DFT results

We ran HSE on Cu4Zn3Al in #139 and found that its density of states within about 0.2 eV of the Fermi level is 0.171 states/eV per atom, its shear modulus (Hill average) is 48.46 GPa, its Young's modulus (Hill average) is 127.3 GPa, its elastic constant C11 is 226.5 GPa, its elastic constant C12 is 9.35 GPa and its elastic constant C13 is 106.6 GPa.

We ran GGA-PBEsol on MgPd3Ag2 in #164 and found that its density of states within about 0.2 eV of the Fermi level is 0.210 states/eV per atom, its shear modulus (Hill average) is 39.78 GPa, its Young's modulus (Hill average) is 109.0 GPa, its elastic constant C11 is 231.7 GPa, its elastic constant C12 is 110.4 GPa and its elastic constant C13 is 75.25 GPa.

We ran LDA (VWN) on NbPd5Zn in #123 and found that its density of states within about 0.2 eV of the Fermi level is 0.204 states/eV per atom.

When RuGe in #166 (in the unit cell of PtGe) is calculated with GGA-PBEsol, the density of states within about 0.2 eV of the Fermi level is 1.290 states/eV per atom, the mean Fermi velocity is 2.714 10⁵ m/s, the Drude plasma energy (mean over directions) is 4.823 eV, the Drude plasma energy (in the basal plane) is 4.988 eV, the Drude plasma energy (along c) is 4.475 eV and the resistivity times mean free path, ρλ (mean over directions) is 7.575 10⁻¹⁶ Ω m².

When Hf3TiAl2C2 in #156 is calculated with HSE, the density of states within about 0.2 eV of the Fermi level is 0.233 states/eV per atom.

We ran HISS+SOC on Ta2InAl in #119 (in the unit cell of Zr2InAl) and found that its density of states within about 0.2 eV of the Fermi level is 0.456 states/eV per atom and its mean Fermi velocity is 3.364 10⁵ m/s.

We ran LDA on Al2B2P3As in #156 and found that its density of states within about 0.2 eV of the Fermi level is 0.077 states/eV per atom.

When TaMoAu2 in Cmmm (on the lattice of TaMoIr2) is calculated with r²SCAN, the density of states within about 0.2 eV of the Fermi level is 0.838 states/eV per atom and the mean Fermi velocity is 3.852 10⁵ m/s.